{"compound": "wurtzite GaN", "space_group": "P63mc", "system": "F on N's site next to a vacancy of Ga, charge 0, C1 but nearly Cs symmetry", "method": "PBEsol at r2SCAN's lattice", "average distance between the defect F atom and 3 neighboring Ga atoms [Å]": 2.089}